Computed values

amorphous InGaZnO4, O atom (bonded to 1 In, 1 Ga and 2 Zn; to 1 In, 2 Ga and 1 Zn without the defect; 2.34 Å from the defect) at an O vacancy holding one H (charge -1; as H on metal; the missing O was bonded to 1 In, 1 Ga and 2 Zn; nearest metals Zn at 1.9 Å, Zn at 2.1 Å, In at 2.7 Å, Ga at 2.7 Å and Zn at 3.1 Å) / HSE06 on r2SCAN geometries (remark: such values missed their lab check; a learned potential made the glass; metals trap two of the electrons, and in HSE06 such forms are almost never as stable as charge +1) / ¹⁷O quadrupolar coupling constant C_Q 3.61 MHz
Al(CH3)3Br* → Al(CH3)2Br* + CH3* on Mo(321) / rev-vdW-DF2 (remark: this method puts whole depositions too far uphill) / Δ_rE for separately adsorbed species -1.56 eV
a-SiO2 (4.1 OH/nm²), etch step (*O)2Si(OH)2 + HCOOH(g) → (*O)Si(OCHO)(OH)2 + *OH (HCOOH breaking the Si-O back bond; once the site has reacted with 1 H2O), scission of the 1.63 Å bond at the Si with starting Si-O bonds of 1.61, 1.63, 1.63 and 1.63 Å, in-plane cell area 1.45 nm² / HSE06-D3(BJ)//r2SCAN+rVV10 with a CCSD(T) cluster correction (remark: r2SCAN+rVV10 missed its lab check on barriers; one patch of a glass that a learned potential made; one site of one small amorphous model; the surface is metastable, as it has a lower form) / activation energy E_a with respect to the adsorbed reactant state 1.54 eV / E_TS (relative to separated reactants) 0.70 eV / activation energy of the reverse reaction 0.67 eV
diamond cubic Si [Fd-3m], S on Si's site next to a vacancy of Si, net spin 0 μB at charge 0 and 1 μB at charge -1 / r²SCAN (remark: the spin is unsure; one charge would lose its carrier to a band; this method missed its lab check) / (0/1-) CTL above the VBM 0.79 eV / (0/1-) CTL below the CBM -0.02 eV
reaction Ru(C2H5)* + O* → Ru(C2H4)* + OH* on the Ru(10-11) surface / RPBE//rev-vdW-DF2 (remark: this method puts whole depositions too far uphill) / Δ_rE for separately adsorbed species 0.50 eV
HfO2 with the tetragonal P42/nmc structure, epitaxially strained to the (111) plane of the polar phase at -1% biaxial strain, in its own lowest-energy orientation / r2SCAN+rVV10 / average Born effective charge of Hf 5.28 e / average Born effective charge of O -2.64 e
α-Al2O3 [R-3c], P on Al's site, charge +2, no free-carrier scattering, 1e20 defects/cm³ / HSE06 (partly with r2SCAN force constants) + T-matrix and Boltzmann transport (remark: the same calculation in r2SCAN missed its lab check on dopants that give free carriers; the defect's scattering is probably a little low) / average defect scattering rate of 2 THz phonons from the force-constant difference alone 0.19 ns⁻¹ / average defect scattering rate of 3 THz phonons from the force-constant difference alone 1.2 ns⁻¹ / average defect scattering rate of 4 THz phonons from the force-constant difference alone 4.7 ns⁻¹ / average defect scattering rate of 6 THz phonons from the force-constant difference alone 68 ns⁻¹ / average defect scattering rate of 8 THz phonons from the force-constant difference alone 99 ns⁻¹ / average defect scattering rate of 12 THz phonons from the force-constant difference alone 130 ns⁻¹